DFT results

ωB97M-V//ωB97X-D3(BJ) predicts that the gas-phase dissociation RuH3⁺ (rearranged) → RuH2⁺ (rearranged) + H (remark: not checked against measurements) has an energy change on dissociation at 0 K of 2.16 eV. PBE0-D3(BJ)//ωB97X-D3(BJ) predicts that gaseous Ni(OAc) (name: (acetato)nickel) (remark: not checked against measurements; the double hybrid and the other functionals disagree) has a vertical electron affinity of 0.80 eV. r²SCAN-D4//rev-vdW-DF2 predicts that solid In(CH2tBu)(acac)(Me) (CH2tBu has SMILES CC(C)(C)[CH2-]) (molecular crystal, space group P21/c, Z = 4 in the primitive cell) (remark: the same calculation in rev-vdW-DF2 missed its lab check on differences between like compounds) has a ΔE_sub (static, no vibrations) of 104.7 kJ/mol, a Δ_subH at 298 K of 99.2 kJ/mol and a D4 dispersion contribution to the static sublimation energy of 59.1 kJ/mol. r²SCAN+rVV10 gives the etch step *TiF2 + HF(g) → *TiF2-F + H (on 1 O) (HF splitting its H-F bond; once the site has reacted with 2 HF) on anatase TiO2(101) without adsorbates (lateral cell area of 1.16 nm²) (remark: not checked against measurements; a lower path may exist) an intrinsic activation energy (relative to the adsorbed reactant) of 0.54 eV, a transition-state energy vs. reactants at infinite separation of -0.21 eV and an energy barrier for the back reaction of 0.24 eV. HSE06 gives the H_O defect in HZO (HfZrO4) (space group P21) (chemically ordered alloy, host site 2a with 2 Zr/1 Hf/1 O coordination, d_avg = 2.21 Å) a r_min(H–Zr), charge state q = +1 of 2.13 Å, an off-center displacement of H (charge state +1) of 0.03 Å, a r_min(H–Zr), charge state q = -1 of 2.03 Å and an off-center displacement of H (charge state -1) of 0.49 Å. DD-PBE0 on HSE06 geometries gives the Vac_Zn defect in zincite (zinc oxide) (charge 0, spin 1, about Cs symmetry, nucleus: Zn with 4 O at 1.94 to 2.00 Å, 2.0 Å from the atom with the most spin, mean of 2 alike, the higher in isotropic coupling's size of 2 such) a C_Q(⁶⁷Zn) of 16.5 MHz and a local spin population from Voronoi analysis of 0.006 electrons. r2SCAN gives a Zn atom (bonded to 4 O; 3.61 Å from the defect) at an O vacancy holding one H (charge -1; as H on metal; the missing O was bonded to 1 In, 1 Ga and 1 Zn; nearest metals In at 1.8 Å, Zn at 1.9 Å, Ga at 2.1 Å, In at 2.7 Å and In at 3.5 Å) in amorphous InGaZnO4 (remark: such values missed their lab check; a learned potential made the glass; it may ionize in a larger cell; metals trap two of the electrons, and in HSE06 such forms are almost never as stable as charge +1) a ⁶⁷Zn quadrupolar coupling constant C_Q of 20.2 MHz and an electric-field-gradient (EFG) asymmetry η of 0.59. r²SCAN+rVV10//rev-vdW-DF2 gives Co(0001) with an adlayer of H atoms (simulation cell of 0.85 nm² in the surface plane) (remark: not checked against measurements; its magnetic state may differ from rev-vdW-DF2's) an average formation energy per adsorbed species at 9.4 per square nanometre, relative to H2 in the gas phase of -0.60 eV, an average formation energy per adsorbed species at 11.8 per square nanometre, relative to H2 in the gas phase of -0.56 eV, an average formation energy per adsorbed species at 14.1 per square nanometre, relative to H2 in the gas phase of -0.52 eV, an average formation energy per adsorbed species at 16.5 per square nanometre, relative to H2 in the gas phase of -0.48 eV, an average formation energy per adsorbed species at 18.8 per square nanometre, relative to H2 in the gas phase of -0.45 eV and an average formation energy per adsorbed species at 21.2 per square nanometre, relative to H2 in the gas phase of -0.36 eV. RPBE//r²SCAN+rVV10 predicts that the reaction Al(HCOO)* + HCOOH(g) → Al(HCOO)2* + H* (on O) at a top Al atom (originally bonded to 3 O) on pristine amorphous Al2O3 surface (lateral cell area of 1.11 nm²) (remark: not checked against measurements; one patch of a glass that a learned potential made) has a reaction energy of the ligand's uptake of -1.98 eV. ωB97M-V//ωB97X-D3(BJ) predicts that the gas-phase dissociation WBr4⁺ → WBr3 + Br⁺ (remark: not checked against measurements) has an energy change on dissociation at 0 K of 6.85 eV. rev-vdW-DF2 predicts that the band of the antisymmetric C-H stretch of CH3 bonded to N (the lower in wavenumber of 2 such; 3 modes per cell) at the reacting site after the step N-H* + Hf(NMe2)4 → N-Hf(NMe2)3* + HNMe2 on β-Si3N4(0001) with 6.0 NH2 and 6.0 NH per nm² (1.5 nm² cell) (remark: such values missed their lab check in r2SCAN+rVV10; the product may have lower forms) has an ω_harm (intensity-weighted mean) of 2847 1/cm. RPBE//rev-vdW-DF2 gives CH2C(CH)N bound to the silicon-terminated (10-11) face of hexagonal-phase MoSi2 (remark: the same calculation in rev-vdW-DF2 missed its lab check) an E_form (ref. CH4(g), NH3(g), H2(g)) of 4.40 eV.